Calculated properties

We ran LDA on Ti4RbCsC2P2 (I4mm) (remark: doubtful: it includes the strain energy of another functional's geometry) and found that its energy of mixing from RbTi2CP and CsTi2CP in the P4mm structure is 4.394 meV/atom.